Calculated properties

crystal  space group  system  functional  remark  summed spin population Σρ(Ga) [electrons]  summed spin population Σρ(In) [electrons]  summed spin population Σρ(O) [electrons]  summed spin population Σρ(Zn) [electrons]
indium gallium zinc oxide (InGaZnO4)  P2/m  complex formed by gallium on the zinc site and a vacancy on the zinc sublattice, Ga and Zn arranged in rows, 0 charge state, total spin 1/2, symmetry close to Cs  DD-PBE0 on HSE06 geometries  this charge is never the stable one  0.00  -0.02  1.02  0.00